According to r²SCAN, InIr2Ti (space group I4/mmm) has an E_f of -0.67 eV per atom.
According to r²SCAN, Al2AsIn2N3 (space group Pm) has an E_f of -0.34 eV per atom.
At the r²SCAN level, AlGaIn2Se4 (space group P1) shows an E_f of -0.66 eV per atom.
According to SG4, CdMgN2Rh2 (space group P4/mmm) has an E_f of 0.10 eV per atom.
At the rSCAN level, GaAlB2Sb4 (space group Amm2) (remark: doubtful: it includes the strain energy of another functional's geometry) shows an E_f of 0.20 eV per atom.
At the SevenNet-0 (machine-learned potential) level, CuInNi (space group Imma) shows an E_f of 0.02 eV per atom.
According to AM05, BiBr6MgTl (space group P312) has an E_f of -1.25 eV per atom.
At the RPA@r2SCAN level, ZrSnO4 (space group I-4m2) shows an E_f of -2.71 eV per atom.